a self-supporting (101)-cut sheet of tetragonal anatase (I41/amd) TiO2 made up of 6 layers of cations (2×1 cell, bare, 2 In_Ti + 1 V_O per 39 Å² cell, dopants in the second cation layer) was studied in one-shot HSE06 on r2SCAN+rVV10 orbitals and geometries (remark: the same calculation in r2SCAN+rVV10 missed its lab check), where its segregation energy of In from the film's middle, negative if favorable equals -0.044 eV per In.